Simulation summary

compound & system & functional & remark & resonance frequency for phonon scattering [THz] \\
\hline
4H-silicon carbide & Ga_C, 4H polytype, hexagonal carbon site, q = +1, 2 unpaired spins & PBEsol (partly with r2SCAN force constants) + T-matrix & not checked against measurements; the defect's scattering is probably a little low; a weak resonance can come from the cell's size; leaves out scattering by the defect's spin or reorientation; from a small supercell, whose images affect the defect strongly; sensitive to a small gap between the defect's levels & 3.8 \\